Simulation summary

An O atom (of a hydroxyl; neighbours Ga at 2.10 Å (which has 6 O), In at 2.29 Å (6 O), Zn at 2.32 Å (5 O); H at 0.989 Å; 0.99 Å from the defect) at interstitial H (charge +1; as a hydroxyl; nearest metals Ga at 2.5 Å, Zn at 2.6 Å, Zn at 2.8 Å, In at 2.9 Å and In at 2.9 Å) in amorphous multicomponent oxide with In, Ga and Zn cations in a mole ratio of 2:3:1 (1 eV broadening, energy scale calibrated to ZnO's measured peak) was studied in r2SCAN with half a core hole (remark: such values missed their lab check; a learned potential made the glass), where its onset of the O K-edge absorption (where the cross-section reaches 0.25 Mb) equals 533.28 eV, its centroid of the O K-edge absorption (over 528 to 548 eV) equals 539.84 eV, its peak energy of the O K-edge absorption (1st of 2 peaks) equals 536.1 eV and its peak energy of the O K-edge absorption (2nd of 2 peaks) equals 540.6 eV.

Within LAK with a full core hole on r2SCAN geometries, an O atom (neighbours Ga at 1.90 Å (which has 4 O), Zn at 1.99 Å (4 O), Zn at 2.15 Å (5 O), Zn at 2.21 Å (4 O); 2.55 Å from the defect) at an O vacancy (charge 0; the missing O was bonded to 2 Ga and 1 Zn; nearest metals Zn at 1.5 Å, Ga at 1.6 Å, Ga at 2.5 Å, Zn at 3.0 Å and Ga at 3.3 Å) in amorphous gallium zinc oxide with an atomic Ga:Zn ratio of 1:1 (1 eV broadening, energy scale calibrated to ZnO's measured peak) (remark: such values missed their lab check; a learned potential made the glass) is found to have an onset of the O K-edge absorption (where the cross-section reaches 0.25 Mb) of 531.77 eV, a centroid of the O K-edge absorption (over 528 to 548 eV) of 538.31 eV, a peak energy of the O K-edge absorption (1st of 3 peaks) of 533.0 eV, a peak energy of the O K-edge absorption (2nd of 3 peaks) of 535.1 eV and a peak energy of the O K-edge absorption (3rd of 3 peaks) of 544.3 eV.